Computed values

compound & symmetry & system & theory & remark & result \\
\hline
Ir & No. 225 & random distribution of interstitial boron, 12.0 per 100 lattice sites & GGA-PBEsol & - & root-mean-square displacement of the atoms from their lattice sites 0.14 Å; largest principal strain against the perfect crystal at equal volume (in any cell, uncertain by up to 2 points) 0.4 %; mean number of Ir neighbors of an interstitial 6 \\
single gas-phase pair of neutral He and B atoms & - & lowest electronic state found, head-on collision, by centre-of-mass energy & scalar-relativistic Hartree-Fock & not checked against measurements & distance of closest approach (at 1 eV) 1.603 Å; distance of closest approach (at 3 eV) 1.102 Å; distance of closest approach (at 10 eV) 0.753 Å; distance of closest approach (at 30 eV) 0.558 Å; distance of closest approach (at 100 eV) 0.3647 Å; distance of closest approach (at 300 eV) 0.2078 Å \\